{"compound": "BaLaSi2", "space_group": "Cmcm", "method": "GGA-PBEsol", "DOS near EF (about ±0.2 eV) [states/eV per atom]": 0.704}
{"compound": "tetragonal BNi₄P", "space_group": "P4/mmm", "method": "GGA-PBEsol", "DOS near EF (about ±0.2 eV) [states/eV per atom]": 0.484, "isotropic shear modulus μ (Hill approximation) [GPa]": 72.18, "Hill Young's modulus EH [GPa]": 195.8, "elastic stiffness coefficient c11 [GPa]": 308.6, "elastic stiffness coefficient c12 [GPa]": 188.7, "elastic stiffness coefficient c13 [GPa]": 186.9}
{"compound": "tetragonal InLuScZn", "space_group": "I4/mmm", "system": "under biaxial strain of +1.5% in the (110) plane", "method": "SG4", "DOS near EF (about ±0.2 eV) [states/eV per atom]": 0.722, "strain-induced change in total energy [meV atom⁻¹]": 2.300, "average in-plane stress (tensile positive) [GPa]": 1.255}
{"compound": "TaTiGe", "space_group": "P-62m", "system": "on the lattice of ZrTiGe", "method": "BLYP", "remark": "doubtful: the average over energy may be far from the value at the Fermi level itself, and can even change the other way", "DOS near EF (about ±0.2 eV) [states/eV per atom]": 0.881}
{"compound": "Zr6PdIn", "space_group": "Pm-3", "method": "LDA", "DOS near EF (about ±0.2 eV) [states/eV per atom]": 1.117}
{"compound": "orthorhombic C₃HfNTi₃", "space_group": "Amm2", "method": "AM05", "DOS near EF (about ±0.2 eV) [states/eV per atom]": 0.232}
{"compound": "rhombohedral AsGa₅N₄", "space_group": "R3m", "method": "r²SCAN", "DOS near EF (about ±0.2 eV) [states/eV per atom]": 0.096}
{"compound": "tetragonal BiCe₂O₂", "space_group": "I4/mmm", "method": "WC", "DOS near EF (about ±0.2 eV) [states/eV per atom]": 3.230, "spin polarization near the Fermi level [%]": 90.50, "largest local spin magnetic moment μ_spin [Bohr magnetons]": 0.512}
{"compound": "rhombohedral Hf₂PtV₃", "space_group": "R-3m", "system": "uniaxial strain ε = -0.75% along [0001]", "method": "HSEsol+SOC", "DOS near EF (about ±0.2 eV) [states/eV per atom]": 0.619, "strain-induced change in total energy [meV atom⁻¹]": 0.788, "uniaxial stress (+ tensile, − compressive) [GPa]": -1.988}
{"compound": "orthorhombic C₂N₂NbW₃", "space_group": "Pmm2", "system": "using the Ta₃NbC₂N₂ cell parameters", "method": "GGA-PBEsol", "DOS near EF (about ±0.2 eV) [states/eV per atom]": 0.283}
{"compound": "trigonal CoCuIn₃", "space_group": "P3m1", "method": "v2-sregTM", "DOS near EF (about ±0.2 eV) [states/eV per atom]": 0.391}
{"compound": "hexagonal Te₂Ti", "space_group": "P6₃mc", "method": "LDA", "DOS near EF (about ±0.2 eV) [states/eV per atom]": 0.506}
{"compound": "tetragonal AgCuMg₆", "space_group": "I4/mmm", "method": "WC", "DOS near EF (about ±0.2 eV) [states/eV per atom]": 0.325}
{"compound": "tetragonal AuCa₂NZn", "space_group": "P4/mmm", "method": "OFR2", "DOS near EF (about ±0.2 eV) [states/eV per atom]": 0.515}
{"compound": "3C-Ag", "system": "uniaxial strain ε = +2% along [110]", "method": "SCC-DFTB (tight binding)", "DOS near EF (about ±0.2 eV) [states/eV per atom]": 0.339, "avg. Fermi velocity vF [10⁵ m/s]": 11.66, "strain-induced change in total energy [meV atom⁻¹]": 1.070, "uniaxial stress (+ tensile, − compressive) [GPa]": 0.911}
{"compound": "orthorhombic NiSn₂", "space_group": "Pnnm", "method": "GGA-PBEsol", "DOS near EF (about ±0.2 eV) [states/eV per atom]": 0.432}